We ran PBEsol on an ultrathin sheet of BiSbTe3 and found that its electron affinity is 4.37 eV.
We ran LDA on monoclinic InGaAl2N4 (010) in Cm (film thickness 8.1 Å) and found that its electron affinity is 4.30 eV.
When trigonal MgZnO2 (11-20) in P3m1 (film thickness 9.8 Å) is calculated with PBEsol, the electron affinity is 3.67 eV.
We ran LDA on trigonal InGaAlAs3 (11-20) in P3m1 (film thickness 4.1 Å) and found that its electron affinity is 3.73 eV.
When an ultrathin sheet of monoclinic In4TeSe2S in Cm (2L) is calculated with r²SCAN+D3(BJ) (remark: doubtful), the electron affinity is 4.18 eV.
We ran PBEsol on monoclinic hafnia (010) in P21/c (film thickness 7.7 Å) and found that its electron affinity is 1.81 eV. In the lab, HfO2 (phase not stated) shows an electron affinity of 2.7 eV.
When the (11-20) surface of InAl4Sb5 in R3m (6.7 Å film) is calculated with revPBE, the electron affinity is 4.48 eV.
When the (001) surface of baddeleyite-type NbNO in P21/c (5.1 Å film) is calculated with PBEsol, the electron affinity is 5.20 eV.
We ran HSE06@PBE on a (110) slab of cubic diamond (carbon) (20.1 Å thick hydrogen-passivated film) and found that its electron affinity is 0.83 eV.
When the (001) surface of galena (PbS) in Fm-3m (12.0 Å film) is calculated with LDA, the electron affinity is 3.61 eV. As measured, PbS (Fm-3m) has an electron affinity of 4.6 eV (300 K).
We ran PBE on trigonal CdMgSSe (11-20) in P3m1 (film thickness 6.3 Å) and found that its electron affinity is 3.72 eV.
We ran HSE06 on α-cristobalite silicon dioxide (100) in P41212 (film thickness 5.0 Å) and found that its electron affinity is 2.39 eV. When SiO2 (amorphous) is measured, the electron affinity is 0.9 eV (298 K).